DFT results

Q: What does ωB97M-V/SMD//B3LYP-D4 give for the intermediate in the aqueous cleavage of the Si-Si bond of SiH(OSiH3)2-SiH3 (a cluster model of silicon's native oxide) by HF with H3O⁺ (3 further explicit waters, etchant at 1 mol/L, its parts already together, associative path; at this point: adduct)?
A: The WBI of the Si–Si bond to the leaving group is 0.93, the partial charge on the central Si from IAO population analysis is 1.22 e, the IAO atomic charge on the departing Si atom is 0.32 e and the Wiberg bond order of the new Si–F bond is 0.34.

Task: estimate the ωB97M-V/SMD//B3LYP-D4 result for the intermediate in the aqueous cleavage of the Si-Si bond of SiF3-SiH3 (a cluster model of silicon) by HF with H3O⁺ (3 further explicit waters, etchant at 1 mol/L, its parts already together, associative path; at this point: adduct).
Answer: WBI of the Si–Si bond to the leaving group 0.90, partial charge on the central Si from IAO population analysis 1.68 e and IAO atomic charge on the departing Si atom 0.29 e

Task: estimate the ωB97M-V/SMD//B3LYP-D4 result for the second transition state in the aqueous oxidation of the Si-Si bond of SiH-Si at a corner of a ten-atom cage cut from silicon and capped with H, as on a (111) face (a cluster model of silicon) by peracetic acid with HF (3 further explicit waters, etchant at 1 mol/L, its parts already together, multistep oxidation; at this point: Si-O forms, Si-Si breaks, O-O breaks and H transfer).
Answer: WBI of the Si–Si bond to the leaving group 0.79, partial charge on the central Si from IAO population analysis 0.42 e and IAO atomic charge on the departing Si atom 0.21 e

Q: What does ωB97M-V/SMD//B3LYP-D4 give for the transition state in the aqueous oxidation of the Si-Si bond of Si(BH3⁻)(SiH3)(OH)-SiH3 (a cluster model of silicon with boron) by peracetic acid (3 further explicit waters, etchant at 1 mol/L, one-step oxidation; at this point: 2 Si-O bonds form, Si-Si breaks, O-O breaks and 2 H transfers)?
A: The WBI of the Si–Si bond to the leaving group is 0.81, the partial charge on the central Si from IAO population analysis is 0.54 e, the IAO atomic charge on the departing Si atom is 0.56 e and the Wiberg bond index (WBI) for the incipient Si–O bond is 0.10.

Task: estimate the ωB97M-V/SMD//B3LYP-D4 result for the second transition state in the aqueous oxidation of the Si-Si bond of Si(SiH3)F2-SiH3 (a cluster model of silicon) by HO2⁻ (1 further explicit water, etchant at 1 mol/L, multistep oxidation; at this point: Si-O forms and Si-O breaks).
Answer: WBI of the Si–Si bond to the leaving group 0.93, partial charge on the central Si from IAO population analysis 1.14 e and IAO atomic charge on the departing Si atom 0.38 e

Q: What does ωB97M-V/SMD//B3LYP-D4 give for INT1 on the aqueous pathway for HF2⁻ scission of the Si–Si bond of the silicon model cluster SiH(SiH3)2–SiH3 (2 further explicit waters, etchant at 1 mol/L, associative path; at this point: adduct)?
A: The WBI of the Si–Si bond to the leaving group is 0.80, the partial charge on the central Si from IAO population analysis is 0.35 e, the IAO atomic charge on the departing Si atom is 0.18 e and the Wiberg bond order of the new Si–F bond is 0.26.

Task: estimate the ωB97M-V/SMD//B3LYP-D4 result for the intermediate in the aqueous oxidation of the Si-Si bond of SiF-Si at a corner of a ten-atom cage cut from silicon and capped with H, as on a (111) face (a cluster model of silicon) by ClO⁻ (3 further explicit waters, etchant at 1 mol/L, multistep oxidation; at this point: adduct).
Answer: WBI of the Si–Si bond to the leaving group 0.86, partial charge on the central Si from IAO population analysis 0.79 e, IAO atomic charge on the departing Si atom 0.16 e and Wiberg bond order of the new Si–O bond 0.43

Task: estimate the ωB97M-V/SMD//B3LYP-D4 result for the third transition state in the aqueous cleavage of the Si-Si bond of SiH2-Si on an edge of a ten-atom cage cut from silicon and capped with H, as on a (100) face (a cluster model of silicon) by HF2⁻ with NH4⁺ (3 further explicit waters, etchant at 1 mol/L, its parts already together, associative path; at this point: H transfer).
Answer: WBI of the Si–Si bond to the leaving group 0.05, partial charge on the central Si from IAO population analysis 0.89 e and IAO atomic charge on the departing Si atom -0.18 e

Task: estimate the ωB97M-V/SMD//B3LYP-D4 result for the second transition state in the aqueous cleavage of the Si-Si bond of Si(OH)F-Si on an edge of a ten-atom cage cut from silicon and capped with H, as on a (100) face (a cluster model of silicon) by OH⁻ with N(CH3)4⁺ (3 further explicit waters, etchant at 1 mol/L, its parts already together, associative path; at this point: Si-Si breaks).
Answer: WBI of the Si–Si bond to the leaving group 0.31, partial charge on the central Si from IAO population analysis 1.49 e and IAO atomic charge on the departing Si atom -0.36 e